Calculated properties

- hydroxyl-covered monoclinic ZrO2(-111) with a bridging OH density of 4.5 × 10¹⁴ cm⁻², surface Zr atom (bonded to 6 O, and to N of the adsorbate; 1.3 Å below the adsorbate-free surface's top heavy atom) beside intact adsorbed SiMe2(NMe2)2, coverage 0.75 per nm²: r2SCAN on r2SCAN+rVV10 geometries (remark: a bond of the surface opens) ground-state Bader charge of Zr 2.65 e, q_Bader(Zr) with the core hole (hole charge included) 2.68 e